First-principles data

Within r2SCAN+U, Fe$_2$O$_3$ (diiron trioxide) in Pbca, orthorhombic is found to have a crystal density of 5.30 g/cm^3 and an energy above the convex hull of competing phases of 32 meV/atom. In experiments on Fe2O3 (hematite, R-3c), the density is 5.2 g/cm³ (298 K). Y5Rh9Al2B2 in R-3m was studied in r²SCAN, where its crystal density equals 8.24 g/cm^3, its energy above the convex hull of competing phases equals -3 meV/atom, its atomisation energy per atom equals 5.87 eV per atom and its N(E$_F$) equals 0.29 per eV per atom. skippenite (Bi$_2$TeSe$_2$) was studied in r2SCAN+rVV10, where its crystal density equals 7.55 g/cm^3, its energy above the convex hull of competing phases equals 41 meV/atom and its atomisation energy per atom equals 2.95 eV per atom. In the lab, Bi2TeSe2 (R-3m) shows a density of 7.94 g/cm³ (tetradymite structure, from X-ray cell). Y$_4$AuHg$_3$ in P4/mmm, tetragonal was studied in r²SCAN, where its crystal density equals 9.66 g/cm^3, its energy above the convex hull of competing phases equals 12 meV/atom, its atomisation energy per atom equals 3.33 eV per atom and its N(E$_F$) equals 0.63 per eV per atom. Within r2SCAN+U, LiFeF4 in P3121 is found to have a crystal density of 2.62 g/cm^3 and an energy above the convex hull of competing phases of 144 meV/atom. KCu$_2$VSe$_4$ in Ama2, orthorhombic was studied in r²SCAN, where its crystal density equals 4.46 g/cm^3, its energy above the convex hull of competing phases equals -4 meV/atom and its atomisation energy per atom equals 3.75 eV per atom. calcite-type indium(III) borate in R-3c, rhombohedral was studied in r²SCAN, where its crystal density equals 5.49 g/cm^3, its energy above the convex hull of competing phases equals -90 meV/atom and its atomisation energy per atom equals 5.71 eV per atom. Rb$_2$BiTaO$_6$ in R-3m, rhombohedral was studied in r²SCAN, where its crystal density equals 7.80 g/cm^3, its energy above the convex hull of competing phases equals 58 meV/atom and its atomisation energy per atom equals 4.88 eV per atom. Sr$_2$BeCrN$_4$ in Cmc2$_1$, orthorhombic was studied in r²SCAN, where its crystal density equals 4.54 g/cm^3, its energy above the convex hull of competing phases equals 3 meV/atom and its atomisation energy per atom equals 4.83 eV per atom. Within r²SCAN, GdPaPt2 in P21/m is found to have a crystal density of 14.34 g/cm^3, an energy above the convex hull of competing phases of -16 meV/atom, an atomisation energy per atom of 6.59 eV per atom and a N(E$_F$) of 0.90 per eV per atom. Within r²SCAN, NaCu$_2$F$_6$ in P4$_1$, tetragonal is found to have a crystal density of 3.40 g/cm^3, an energy above the convex hull of competing phases of 31 meV/atom and an atomisation energy per atom of 3.59 eV per atom. Within PBE, Heusler-type trimanganese silicide is found to have a crystal density of 7.13 g/cm^3, an energy above the convex hull of competing phases of -48 meV/atom, an atomisation energy per atom of 4.37 eV per atom and a N(E$_F$) of 0.68 per eV per atom. Experimentally, it has a density of 6.6 g/cm³ (cubic). Within r2SCAN+rVV10, Li$_2$HfI$_6$ in P312, trigonal is found to have a crystal density of 5.26 g/cm^3, an energy above the convex hull of competing phases of 37 meV/atom and an atomisation energy per atom of 3.24 eV per atom. Within r²SCAN, SrAlSiH in P3m1, trigonal is found to have a crystal density of 3.12 g/cm^3, an energy above the convex hull of competing phases of -54 meV/atom and an atomisation energy per atom of 3.62 eV per atom. Within PBE, Pd2OCl2 in I41/amd is found to have a crystal density of 4.77 g/cm^3, an energy above the convex hull of competing phases of 35 meV/atom and an atomisation energy per atom of 3.15 eV per atom. LuPtPb in P-62m, hexagonal was studied in r²SCAN, where its crystal density equals 14.64 g/cm^3, its energy above the convex hull of competing phases equals 38 meV/atom, its atomisation energy per atom equals 5.16 eV per atom and its N(E$_F$) equals 0.36 per eV per atom.